Ga2AgLiS4 (#42)
functional: SevenNet-0 (machine-learned potential)
mean atomic volume: 21.2 Å3/atom

ordered Sc0.75Al0.25N (#139), O-on-N substitution (ON) (next to 1 Al and 5 Sc), substituted fraction x = 1/16
functional: DFT (PBE)
length of lattice vector a: 4.443 Å
unit-cell parameter c: 8.792 Å
mean dopant-site bond length (CN = 6): 2.258 Å
change in cell volume per atom: -0.351 %

GeSb2Te4 (GST124) (#160), 2D sheet, 1L
functional: rev-vdW-DF2
remark: doubtful
valence band maximum below the vacuum level: 4.76 eV

dhcp lanthanum(0001) surface (#194), t_film = 6.1 Å
functional: DFT (PBE)
work function: 3.24 eV
experimental value: La (A3 (hexagonal), P63/mmc): work function = 3.3 eV (thermionic emission)

Al2Rh (P4/mmm), neutral Rh interstitial, 24-atom cell
functional: DFT (r2SCAN)
mean density of states in a window of roughly ±0.4 eV centred on E_F: 0.307 states/eV per atom

hcp silver(10-10) surface, t_film = 14.9 Å
functional: DFT (PBEsol)
average distance from each atom to its closest neighbor: 2.830 Å
film thickness t from the outermost nuclear positions: 13.03 Å
minimum distance between any two atoms: 2.798 Å

NiVSi(110) surface (#216), t_film = 3.9 Å
functional: PET-OMat-S (machine-learned potential)
γ_surf: 2.05 J m⁻²

ordered Ba0.5Sr0.5Hf0.5Zr0.5O3 (#123), Sb-on-Zr substitution (SbZr), substituted fraction x = 1/4
functional: DFT (PBE)
remark: doubtful: it includes the strain energy of another functional's geometry
substitution energy: 7.80 eV

Ag3Au, (111)-oriented slab, ~10 Å thick, outermost Ag replaced by Zn
functional: DFT (PBE)
work function: 4.56 eV

Al2NiCo(110) surface (#123), t_film = 4.0 Å
functional: DFT (PBEsol)
work function: 4.82 eV

SiO2 (Pna21), (010) surface, 7.1 Å film
functional: DFT (PBE)
electron affinity χ: 4.45 eV
experimental value: SiO2 (phase not stated): electron affinity = 0.9 eV

Zn3STe2 (#21)
functional: revPBE
remark: doubtful: it includes the strain energy of another functional's geometry
formation enthalpy: -0.52 eV atom⁻¹

rhombohedral antimony triselenide (#166), 2D sheet, 3L
functional: PBE+D4
electron affinity χ: 4.94 eV
experimental value: Sb2Se3 (Pnma): electron affinity = 4.15 eV

NbLaBa2O6 (#12), neutral O vacancy (VO) (4-fold site), 40-atom supercell
functional: r2SCAN+D3(BJ)-ATM
remark: doubtful: the moment doesn't fit the electron count, so bands are partly filled on this k-mesh
calculated width of the largest electronic gap close to E_F: 2.570 eV
calculated ε(lowest unoccupied) − ε(highest occupied): 0.000 eV

InSc3O6 (#7)
functional: SCAN
mean atomic volume: 11.6 Å3/atom

LiInO2 (I41/amd), (001) surface, 4.8 Å film
functional: MACE-MPA-0 (machine-learned potential)
γ_surf: 0.76 J m⁻²

hcp lead(0001) surface (#194), t_film = 17.5 Å
functional: optB88-vdW
mean density of states in a window of roughly ±0.2 eV centred on E_F: 0.532 states/eV per atom

Hf3S2Se2Te2, sheet
functional: RPBE
remark: doubtful
work function: 4.74 eV

ordered CdS0.8Se0.2(11-20) surface (#160), t_film = 4.2 Å
functional: PET-OMAD-S+D3(BJ) (machine-learned potential)
γ_surf: 0.55 J m⁻²

ordered AlP0.25Sb0.25As0.5 (#82), neutral As vacancy (VAs) (site 2 of 2), vs. pure elements, 32 atoms/cell
functional: SevenNet-0 (machine-learned potential)
E_form: 3.03 eV

NbWS3Se, neutral W vacancy in a sheet, 36-atom cell, from the pure elements
functional: DFT (PBE)
E_form: 5.18 eV

Hf2ZrCN2 (P-3m1), neutral N vacancy, 24-atom cell, from the pure elements
functional: DFT (PBEsol)
E_form: 3.48 eV

ZnSiN2 (zinc silicon nitride) (#156), (11-20) surface plane, t_film = 9.1 Å
functional: DFT (r2SCAN)
γ_surf: 1.14 J m⁻²

C (carbon) (#227), (111) surface plane, H-passivated thin film, t = 12.3 Å
functional: optB88-vdW
valence band maximum below the vacuum level: 3.62 eV

Bi2Sb2STeSe4 (Pm)
functional: PET-OMAD-S+D3(BJ) (machine-learned potential)
VRH shear modulus G: 20.22 GPa
Hill-averaged Young's modulus: 52.64 GPa
max. Γ phonon freq. (computed cell): 231.0 cm⁻¹
energy of mixing ΔE_mix (reference states: Bi2Sb2STe5 and Bi2Sb2SSe5, both in space group Pm): -3.615 meV atom⁻¹

CoCuLaGe2(100) surface (#119), t_film = 4.1 Å
functional: PET-OMat-S (machine-learned potential)
γ_surf: 1.06 J m⁻²

hcp Hf (P63/mmc), (10-10) surface, 11.1 Å film
functional: DFT (r2SCAN)
work function: 3.91 eV
experimental value: Hf (P63/mmc): work function = 3.53 eV (Richardson plot, bulk metal, thermionic emission)

Cu3Au-type Pt3V(111) surface, t_film = 8.9 Å
functional: revPBE
work function: 5.07 eV

WTaSi4 (#2)
functional: DFT-LDA
calculated bandgap energy: 0.00 eV

Bi4Pt4Gd3La (#215)
functional: SevenNet-0+D3(BJ) (machine-learned potential)
polycrystalline transverse sound velocity: 1.461 km/s
Debye temperature from elastic constants: 166.5 K

ordered Zr0.75Ti0.25Re2 (#156)
functional: DFT (PBEsol)
polycrystalline longitudinal sound velocity: 4.968 km/s
polycrystalline transverse sound velocity: 2.205 km/s
Debye temperature from elastic constants: 289.4 K

NbBiCl (P3m1), sheet, 4 layers
functional: rev-vdW-DF2
cleavage energy E_cl: 0.30 J m⁻²